When the MoBr4·CH3CH(CH3)OH adduct preceding gas-phase protolysis to Mo(CH3CH(CH3)O)Br3 and HBr (total spin 1) is calculated with ωB97X-D3(BJ), the interatomic distance R(Mo-Br) for the bond cleaved during the reaction is 2.40 angstrom, the Mayer bond order of the Mo–Br bond broken in the reaction is 1.05, the interatomic distance R(H-O) for the bond cleaved during the reaction is 0.97 angstrom, the Mayer bond order of the H–O bond broken in the reaction is 0.94, the r_Mo–O (bond formed during the reaction) is 2.23 angstrom and the Mayer bond order for the molybdenum–oxygen bond established in the course of the reaction is 0.25. When the product complex of the gas-phase protolysis MoH(O)2Br + H2 → MoH2(O)2 + HBr (singlet) is calculated with ωB97X-D3(BJ), the interatomic distance R(Mo-Br) for the bond cleaved during the reaction is 2.74 angstrom, the Mayer bond order of the Mo–Br bond broken in the reaction is 0.45, the length of the H-H bond cleaved in the reaction is 2.55 angstrom, the Mayer bond order of the hydrogen–hydrogen bond that breaks during the reaction is 0.00, the r_Mo–H (bond formed during the reaction) is 1.71 angstrom and the Mayer bond order for the molybdenum–hydrogen bond established in the course of the reaction is 0.91.